{"formula": "surface reaction BH2OC(CH3)(CHC(CH3)(O))_ads → acac_ads + BH2_ads on Rh(111)", "case": "acac: acetylacetonate", "xc": "harmonic transition-state theory on RPBE//rev-vdW-DF2", "remark": "the reactant is unbound in this method, so this means little", "log10 k_fwd (s⁻¹) at 200 °C": 6.8, "log10 k_fwd (s⁻¹) at 300 °C": 7.9, "log10 k_fwd (s⁻¹) at 400 °C": 8.6}
{"formula": "gaseous (CH2SiH2)3⁺", "case": "doublet, cation of: 1,3,5-trisilacyclohexane", "xc": "ωB97X-D3(BJ)", "minimum Hirshfeld group charge q(CH2) [e]": -0.10, "most positive stockholder (Hirshfeld) charge on a single CH2 moiety [e]": 0.10, "minimum Hirshfeld group charge q(SiH2) [e]": 0.28, "most positive stockholder (Hirshfeld) charge on a single SiH2 moiety [e]": 0.41, "lowest Hirshfeld spin population among the CH2 groups": 0.01, "maximum Hirshfeld spin population on a single CH2 group": 0.50}
{"formula": "3-atom Ni cluster on Ru(0001), with a full layer of H in fcc hollows", "case": "most stable structure found, including reactions with the surface", "xc": "r2SCAN+rVV10", "remark": "it reacts with the surface, and a lower structure may well be missing", "closest Ni···Ni contact within the cluster [Å]": 2.41, "minimum distance to surface H atoms [Å]": 1.70, "net Bader charge of the cluster [e]": 0.76, "ms of the cluster (Hirshfeld, net) [μB]": 0.6, "adhesion energy relative to the free cluster frozen in its supported geometry (positive = bound) [eV]": 8.26}
{"formula": "a-InGaZnO (In:Ga:Zn = 3:2:1)", "case": "In atom (neighbours O at 2.05, 2.13, 2.13, 2.19 and 2.22 Å; nearest metal In at 3.06 Å; 4.76 Å from the defect) at an O vacancy (charge +1; the missing O was bonded to 1 In and 2 Ga; nearest metals In at 2.1 Å, Ga at 2.2 Å, Ga at 2.4 Å, Ga at 3.2 Å and In at 3.8 Å)", "xc": "LAK on r2SCAN geometries", "remark": "a learned potential made the glass; this form is never the stable one in HSE06", "s-orbital spin population in the atom's PAW sphere [electrons]": 0.002, "p-orbital spin population in the atom's PAW sphere [electrons]": 0.001, "nd↑ − nd↓ in the atom's PAW sphere [electrons]": 0.000}